First-principles data

r²SCAN gives fergusonite GdNbO4 an electrons per atom (filled shells, Gd 5d) of 1.1, a band centre from the valence band top (filled shells, Gd 5d) of -2.82 eV, an electrons per atom (filled shells, Gd 4f) of 7.1, a band centre from the valence band top (filled shells, Gd 4f) of -2.05 eV, an electrons per atom (filled shells, Nb 4d) of 2.6 and a band centre from the valence band top (filled shells, Nb 4d) of -3.37 eV. r²SCAN predicts that tetragonal Sc2Ni3IrGe4 (space group P-4m2, tetragonal) has a calculated band gap with spin-orbit coupling of 0.00 eV.